Ge2TeS6 [P21] by r²SCAN+rVV10 → theoretical density 3.52 g/cm^3, E_compound − E_competing phases 44 meV per atom, energy of cohesion 3.45 eV atom⁻¹
Ti2O7S [C2/c] by r²SCAN+rVV10 → volume per atom 10.9 Å^3/atom
TiCo3B2 [R-3m] by r2SCAN → theoretical density 7.27 g/cm^3, energy of cohesion 5.64 eV atom⁻¹, density of states at the Fermi level 0.492 per eV per atom
Hf2Ni5N [Cmcm] by r2SCAN → computed energy gap 0.00 eV